* Ga2AlNP2 (I-4m2): r²SCAN electron effective mass m* 0.20 m_0
* ZnHg2Se3 (P1): rev-vdW-DF2 electron effective mass m* 0.50 m_0
* AuGaBrI3 (P1): HSEsol electron effective mass m* 0.38 m_0
* Al₄CdAsP₃S (No. 6): PBEsol+D3(BJ) electron effective mass m* 0.34 m_0
* Ir₄P₃N₅ (No. 1): N12 (remark: doubtful: the gap is so narrow that the bands may be inverted) electron effective mass m* 1.71 m_0
* GaHgZnNaO₄ (No. 82): LDA electron effective mass m* 0.16 m_0
* CrSeI (No. 59): r²SCAN+rVV10 (remark: doubtful) electron effective mass m* 0.79 m_0
* Mn₂RbCsBr₆ (No. 187): r²SCAN+rVV10 (remark: not the ground state) electron effective mass m* 1.31 m_0
* Al₂CuLiSe₄ (No. 121): GGA-PBEsol electron effective mass m* 0.18 m_0
* Bi₄CaSrBa₂Li₄ (No. 12): r²SCAN+D3(BJ) (remark: doubtful) electron effective mass m* 0.36 m_0
* ScSiTe₃ (No. 162): LDA electron effective mass m* 0.52 m_0
* InBiS (C2/m), sheet, 2 layers: rVV10 electron effective mass m* 0.14 m_0